{"compound": "α-cristobalite SiO2(101) with 4.9 single silanols per nm²", "system": "reaction O-Hf(C5H5)(NMe2)2* + O3 → O-Hf(C5H5)(NMe2)(NMeCH2-OOOH)* (oxidant's insertion; following O-H* + HfCp(NMe2)3 → O-Hf(C5H5)(NMe2)2* + HNMe2; the grafted Hf is bonded to one O of the surface), 1.63 nm² cell", "method": "rev-vdW-DF2//r2SCAN+rVV10", "remark": "not checked against measurements; a barrierless path may exist; a higher saddle may lie on the way; a lower path may exist; one determinant describes ozone poorly", "ETS − E(separated reactants) [eV]": -0.72, "reverse activation barrier Ea(rev) [eV]": 1.68}